First-principles data

an YSb3S6(001) slab (P21/m) was studied in r2SCAN+rVV10, where its surface formation energy equals 0.27 J/m².